Calculated properties

Ni$_{3}$Sr$_{2}$ [P$\bar{3}$m1] by r2SCAN → V/N 25.0 Å³/atom
AlScMgTe$_{4}$ [I$\bar{4}$], -1% uniaxial strain along [110] by PBEsol → hole effective mass (harmonic mean over directions) 0.951 mₑ, strain energy 0.349 meV/atom, σ$_{uniaxial}$ (tensile > 0) -0.329 GPa
InGa2TeSe2 [P3m1] by LDA (remark: doubtful: the gap is so narrow that the bands may be crossed or inverted) → computed min. direct gap 0.132 eV
TlCuSe [P63/mmc] by PET-OMAD-S (machine-learned potential) → K$_{0}$ 48 GPa
HfBi$_{2}$SnO$_{6}$ [R3] by MACE-MPA-0 (machine-learned potential) → formation energy per atom -1.97 eV/atom
AmCl3 [P63/m] by r2SCAN → maximum atom-resolved spin moment 5.874 μ_B
NiMnCo$_{2}$Ru$_{4}$ [Amm2] by PBEsol → polycrystalline P-wave velocity 6.669 km/s, aggregate shear-wave velocity V$_{S}$ 3.668 km/s, elastic Debye temperature θ$_{D}$ 535.1 K
LaCsO$_{2}$ [R$\bar{3}$m] by MACE-MPA-0 (machine-learned potential) → minimum optical phonon frequency ω$_{min}$ at the Γ point (imaginary modes negative) 36.26 cm-1